ordered In0.75Ga0.25Se, ultrathin sheet by GLLB-SC (remark: doubtful) => hole effective mass mh* harmonically averaged over directions 6.584 m_e
matlockite-type BiOI by LDA => hole effective mass mh* harmonically averaged over directions 0.599 m_e
ordered Sn0.5Ge0.5S [#31] by LDA (VWN) => hole effective mass mh* harmonically averaged over directions 0.311 m_e
In2Ga3AlN6 [#8], +1.5% isotropic strain within the (001) plane by PBEsol => hole effective mass mh* harmonically averaged over directions 0.335 m_e, E_strain 4.870 meV per atom, mean in-plane stress σ∥ (positive = tensile) 4.190 GPa
In2Al2As3Sb [#6] by PBEsol (remark: doubtful) => hole effective mass mh* harmonically averaged over directions 0.089 m_e
ordered Ge1.5Si1.5N4 [#6], biaxially strained by +2.4% in the (100) plane, cell otherwise fixed by PBE+D3(BJ) => hole effective mass mh* harmonically averaged over directions 1.156 m_e
ZrSi3O8 [#156] by BLYP => hole effective mass mh* harmonically averaged over directions 1.721 m_e
CsRbPtI6 [#216] by PBE (remark: doubtful) => hole effective mass mh* harmonically averaged over directions 0.966 m_e
SnGeSi2O8 [#10] by r2SCAN => hole effective mass mh* harmonically averaged over directions 1.377 m_e
Al12As9SbP2 [#6], biaxially strained by +2.4% in the (010) plane, cell otherwise fixed by PBE => hole effective mass mh* harmonically averaged over directions 0.233 m_e, E_strain 13.30 meV per atom, mean in-plane stress σ∥ (positive = tensile) 3.589 GPa
SnS, ultrathin sheet by r2SCAN => hole effective mass mh* harmonically averaged over directions 0.903 m_e
LiAlSe2 [#33] by PBEsol => hole effective mass mh* harmonically averaged over directions 0.700 m_e
HgP2 [#14] by r2SCAN (remark: doubtful: the gap is so narrow that the bands may be inverted) => hole effective mass mh* harmonically averaged over directions 0.197 m_e
MnZrO3 [#148] by r2SCAN (remark: doubtful) => hole effective mass mh* harmonically averaged over directions 3.788 m_e
MgMnS2 [#12], +2.25% shear, axes [001] and [010] by PBE => hole effective mass mh* harmonically averaged over directions 0.891 m_e, max. atomic spin moment ms 4.180 Bohr magnetons, E_strain 11.40 meV per atom, tangential stress 0.550 GPa
ordered Sn0.5Si0.5O2 [#65], lattice fixed to that of GeSiO4 by vdW-DF-cx => hole effective mass mh* harmonically averaged over directions 1.259 m_e
ordered Ge0.25Si0.75O2 [#65] by PBEsol => hole effective mass mh* harmonically averaged over directions 1.281 m_e
Ga3Sc2Sb5 [#44], lattice fixed to that of Ga3Al2Sb5 by PBEsol => hole effective mass mh* harmonically averaged over directions 0.485 m_e
Al4P3As [Amm2] by WC => hole effective mass mh* harmonically averaged over directions 0.292 m_e
PbGe3Si2N8 [Pm], -2.4% uniaxial strain along [010] by PBE (remark: doubtful) => hole effective mass mh* harmonically averaged over directions 1.743 m_e, E_strain 8.175 meV per atom
Al3P2As [#156] by PBE+D3 => hole effective mass mh* harmonically averaged over directions 0.314 m_e, Hill shear modulus 45.68 GPa, Young's modulus (Voigt–Reuss–Hill average) 115.0 GPa, stiffness matrix element C11 149.2 GPa, stiffness matrix element C12 49.19 GPa
ZrGeO4 [#115] by LAK (remark: doubtful) => hole effective mass mh* harmonically averaged over directions 1.573 m_e
Sr2TiHfO6 [I4/m] by PBE (remark: doubtful) => hole effective mass mh* harmonically averaged over directions 1.938 m_e
ordered GeS0.5Se0.5, ultrathin sheet by LDA (VWN) => hole effective mass mh* harmonically averaged over directions 0.178 m_e